{"formula": "adsorbed H2S on a hydroxylated α-Al2O3(1-102) slab with 4.1 terminal OH and 4.1 bridging OH per square nanometre", "case": "intact molecule, surface coverage 0.82 nm^-2", "xc": "RPBE-D3//r²SCAN+rVV10", "remark": "not checked against measurements; at best metastable, as a reacted form is lower in r2SCAN+rVV10", "adsorption energy E_ads (negative = exothermic) [eV]": -0.84}